Simulation summary

the reaction Ru(C2H5)Cp(CO)2* → Ru(cyclo[CCHCHCHCH])(C2H5)(CO)2* + H* on Ru(0001) precovered with 7.5 CO per nm² (in-plane cell area 1.59 nm²) was studied in optB88-vdW//rev-vdW-DF2 (remark: the same calculation in rev-vdW-DF2 missed its lab check on clean surfaces' barriers), where its activation energy from the adsorbed reactant equals 0.67 eV, its E_TS relative to the gas-phase reactant equals -1.62 eV and its transition-state energy relative to that on the clean surface, both referenced to the gas phase equals 0.72 eV.